HSE06 predicts that Sn3SiO8 [Cmmm] (at 15 GPa) has a calculated Eg^dir of 3.613 eV.
rev-vdW-DF2 predicts that orthorhombic Si5C7 [#38] (at 2 gigapascals) has a longest C bond length in the first coordination shell of 1.759 Å and a volume strain εV of -6.272 %.